DFT results

1. orthorhombic Zr₃CP (Cmcm), (100)-oriented surface, t_film = 6.9 Å: vdW-DF3-opt2 electron work function 3.57 eV
2. Ba₂PdGa₂, (001)-cut slab, film thickness ~11 Å, plane indexed on the ordered lattice, In replacing the outermost Ga atoms: GGA-PBEsol electron work function 2.83 eV
3. cubic NbVMo₂ (Fm-3m), (110)-oriented surface, t_film = 8.8 Å: r2SCAN+SOC electron work function 4.53 eV
4. HfMn6Sn6 (P6/mmm), (10-11) surface, 8.2 Å film: r²SCAN (remark: doubtful) electron work function 4.40 eV
5. anti-B-sesquioxide-type Mg3N2 (C2/m), (001) surface, 10.6 Å film: LDA electron work function 3.80 eV
6. tetragonal Pd₈Au (I4/mmm), (100)-oriented surface, t_film = 16.5 Å: HSEsol electron work function 4.89 eV
7. monoclinic La₂FeCoCGe₂ (Cm), (010)-oriented surface, t_film = 10.1 Å: GGA-PBEsol electron work function 3.78 eV
8. CrSi2-type NbGe₂, (0001)-oriented surface, t_film = 11.3 Å: HSE12 electron work function 4.40 eV
9. orthorhombic Sc₆Ru₅Ge (Immm), (001)-oriented surface, t_film = 20.2 Å: GGA-PBEsol electron work function 4.07 eV
10. orthorhombic Ti₂NbCo₃ (Imma), (001)-oriented surface, t_film = 5.9 Å: r²SCAN electron work function 4.10 eV
11. Sc2CuS, (110) film, about 10 Å thick (on the ordered crystal's own axes), with Y for the outermost Sc: GGA-PBEsol electron work function 2.89 eV
12. tetragonal Y₅NiAu₄ (P4/mmm), (110)-oriented surface, t_film = 9.9 Å: r²SCAN electron work function 3.30 eV
13. SnTiNb₂S₈, V_Nb[0] (site 1 of 2) in a sheet, supercell size: 36 atoms: HISS (remark: doubtful) electron work function 5.86 eV
14. Sc3IrGa2Al3 (P-62m), (10-10) surface, 11.5 Å film: GGA-PBEsol electron work function 3.63 eV
15. PdAu₄Ag₃, (100)-cut slab, ~10 Å thick ({110} of the parent tetragonal lattice), outermost Ag replaced by Cu: HISS electron work function 4.86 eV
16. CoWP2 (P63/mmc), (11-20) surface, 8.2 Å film: r²SCAN electron work function 4.96 eV
17. AuSb (R-3m), (11-20) surface, 8.2 Å film: HSE electron work function 4.54 eV
18. tetragonal LaAg₂Si₂ (I4/mmm), (100)-oriented surface, t_film = 4.3 Å: r²SCAN electron work function 3.67 eV
19. monoclinic Pd₅Al₂ (C2/c), (001)-oriented surface, t_film = 10.7 Å: r²SCAN electron work function 4.57 eV
20. ScGeTe₃, Se_Te (next to 3 Ge and 3 Sc) in a sheet, on 1 of 12 sublattice sites: GGA-PBEsol electron work function 5.34 eV
21. orthorhombic Ba₃MgGe₂ (Ibam), (100)-oriented surface, t_film = 11.5 Å: r2SCAN+D3(BJ) electron work function 2.71 eV
22. orthorhombic YNiIn₂ (Cmcm), (001)-oriented surface, t_film = 7.3 Å: HSE electron work function 3.93 eV
23. V4Pd (Fmmm), (010) surface, 6.4 Å film: GGA-PBEsol electron work function 4.97 eV
24. rhombohedral Sc₂InSe (R-3m), (11-20)-oriented surface, t_film = 7.3 Å: HISS electron work function 3.29 eV